Calculated properties

According to r2SCAN+U, Al2Mn2BaK3O8 in P-4, no. 81 has a formation energy of -2.48 eV/atom.
According to r2SCANh, Mo8IrIn15O48 in Cmm2, no. 35 has a formation energy of -1.83 eV/atom.
At the r²SCAN level, Rh3FeMn2Sb2 in P-4m2, no. 115 shows a formation energy of -0.35 eV/atom.
At the r²SCAN level, Sn2NiGd in Pnma, no. 62 shows a formation energy of -0.58 eV/atom.
According to r²SCAN, HgRa3Na2As2S2 in P-3m1, no. 164 has a formation energy of -1.32 eV/atom.
At the r2SCAN+rVV10 level, IrNaSeS in P3m1, no. 156 shows a formation energy of -0.78 eV/atom.
According to r²SCAN, Pd8Fe in Immm, no. 71 has a formation energy of -0.09 eV/atom.
According to r²SCAN, mercury titanate in C2/m, no. 12 has a formation energy of -2.14 eV/atom.
According to r2SCAN+rVV10, Sc2TeSe2 in C2 has a formation energy of -1.78 eV/atom.
At the r²SCAN level, Fe2Ca9N8 in C2/m, no. 12 shows a formation energy of -0.88 eV/atom.
According to r²SCAN, Ti8O15 in C2/m, no. 12 has a formation energy of -3.30 eV/atom. In the lab, Ti8O15 (P-1) shows a formation enthalpy of -7105 kJ/mol, or -3.2017 eV/atom (298 K).
At the r2SCAN+D4 level, HgK2O2 in I4/mmm, no. 139 shows a formation energy of -1.21 eV/atom.